Computed values

According to DFT (r2SCAN), Na2ReO4 (space group #139) has a ΔEf of -1.87 eV per atom.